DFT results

Compound & Space group & Method & ΔE$_{RPA}$ for loss of S(s) [eV per S atom] \\
\hline
Hg$_{3}$BeS$_{4}$ & I$\bar{4}$2m, no. 121 & the RPA on a reaction (on r²SCAN's orbitals) & 0.35 \\
tetragonal AIS & - & the RPA on a reaction (on r²SCAN's orbitals) & 0.50 \\